DFT results

1. ScSbSeTe2 (space group Cm): PBE+D3(BJ) mean spacing of the layers 9.857 Å
2. CsCl-type LiAg (space group Pm-3m), (110) slab, 8.8 Å film: DFT (PBE) (remark: doubtful) density of states within about 0.2 eV of the Fermi level 0.321 states/eV per atom